Task: estimate the r2SCAN result for Mg3Zr2TiN6 (space group C2/m).
Answer: modulus of rigidity (G) 142 GPa, modulus of elasticity in tension 343 GPa, Poisson's ratio 0.21, crystallographic density D_x 4.90 g/cm^3, K 194 GPa and universal anisotropy factor A_U 0.55

Task: estimate the r2SCAN result for CaGa2O(BO3)2 (space group R32).
Answer: convex hull distance ΔE_hull 47 meV per atom, cohesive energy 5.87 eV/atom and crystallographic density D_x 3.15 g/cm^3

Q: What does r2SCAN give for Zr5Zn4In (space group No. 123)?
A: The number of 4d electrons per zirconium atom in filled states is 3.4, the zirconium 4d band centre (filled states only, Fermi level at zero) is -1.85 eV, the number of 3d electrons per zinc atom in filled states is 9.9, the zinc 3d band centre (filled states only, Fermi level at zero) is -7.45 eV, the number of 5s electrons per indium atom in filled states is 1.1 and the indium 5s band centre (filled states only, Fermi level at zero) is -6.36 eV.

Q: What does r2SCAN give for the 119Sn Mössbauer spectrum of Sc6SnSe4 (space group Cmcm)?
A: The isomer shift at Sn nuclei (CaSnO3 or SnO2 standard) is 1.75 mm/s, the QS(Sn) is 0.33 mm/s, the EFG V_zz (Sn) is -3.80 ×10²¹ V/m² and the η of the EFG at Sn is 0.52.